First-principles data

r2SCAN gives hexagonal La2Co2Cl [No. 187] a shear modulus of 20 GPa and a Young's modulus of 54 GPa. r2SCAN+rVV10 predicts that trigonal LiCaNi2P2 [No. 164] has a net magnetic moment of 0.0 μB/atom. r2SCAN gives rhombohedral Ho3S2 [No. 166] (remark: 4f moments left out) a net magnetic moment of 0.2 μB/atom. r2SCAN gives zinc-blende magnesium telluride a shear modulus of 14 GPa and a Young's modulus of 36 GPa.